DFT results

HfPdSi(001) slab in Pnma, 15.1 Å film | DFT-PBEsol | surface energy: 2.64 J/m²
Zr₃Ta₃Al₂C₄ in P3m1, neutral Al on the Ta site (site 2 of 3), 36-atom cell, from the pure elements | PET-OMat-S (machine-learned potential) | formation energy: 1.93 eV
CaSeO4 in I41/a, neutral O vacancy, 24-atom cell, from the pure elements | rev-vdW-DF2 (remark: doubtful: it includes the strain energy of another functional's geometry) | formation energy: 1.12 eV
Ba₂Sr₇(0001) slab in P3̄m1, 12.3 Å film | HISS (remark: doubtful: it includes the strain energy of another functional's geometry) | surface energy: 0.39 J/m²
TaNiGe in Pnma | TM (remark: doubtful: it includes the strain energy of another functional's geometry) | formation energy: -0.55 eV per atom
GeSiC in I4̄m2, As incorporated on the Si sublattice, 1 in 10 | optB86b-vdW | density of states within about 0.4 eV of the Fermi level: 0.147 states/eV per atom
CoPtO₄ in I4₁md, Al incorporated on the Co sublattice, 1 in 4 | mBEEF (remark: doubtful: it includes the strain energy of another functional's geometry) | substitution energy: -4.87 eV
YScB₄ in P6/mmm, Hf incorporated on the Y sublattice, 1 in 9 | DFT-PBEsol | substitution energy: -1.03 eV